{"formula": "Gd4BiSbN4", "sg": "P4/mmm", "xc": "PBEsol", "mean atomic volume [Å3/atom]": 20.5}
{"formula": "Zn3STe2", "sg": "P3m1", "case": "+1% [1-100] uniaxial strain, lateral dimensions fixed", "xc": "AK13", "calculated bandgap energy [eV]": 1.39}
{"formula": "La2Mn2O5", "sg": "Pbam", "case": "under +3% shear between [001] and [010]", "xc": "PBEsol+DMFT", "largest long-lived d-shell local moment in the paramagnetic state [μB]": 4.614, "max. instantaneous d moment [μB]": 4.657}
{"formula": "NbCo2Al5", "sg": "I4/mmm", "xc": "r2SCAN", "remark": "doubtful: it includes the strain energy of another functional's geometry", "enthalpy of formation [eV atom⁻¹]": -0.50}
{"formula": "FeMn", "sg": "Pm-3m", "xc": "LDA (VWN)", "remark": "doubtful: the result may owe much to the strain of another method's geometry", "net magnetization [μ_B/atom]": 1.60}
{"formula": "Rb2PdS2", "sg": "Cmc21", "xc": "PBEsol", "elastic Debye temperature θD [K]": 188.5}
{"formula": "Sn3Ge7Si2", "sg": "Cm", "xc": "rev-vdW-DF2", "enthalpy of formation [eV atom⁻¹]": 0.10}
{"formula": "D022 NbPd3", "sg": "I4/mmm", "case": "ε_biax = +3% in the (110) plane, all other strains zero", "xc": "r2SCAN", "average nearest-neighbor distance [Å]": 2.761, "smallest first-neighbour distance of niobium [Å]": 2.761, "maximum first-shell bond length around niobium [Å]": 2.864}